Simulation summary

RuIr6Ga in P4/mmm was studied in DFT-r2SCAN, where its ρλ product along the least favorable axis equals 16.7 ×10⁻¹⁶ Ω m².
Ca3PtZn2 in Pnma was studied in DFT-r2SCAN, where its ρλ product along the least favorable axis equals 35.6 ×10⁻¹⁶ Ω m².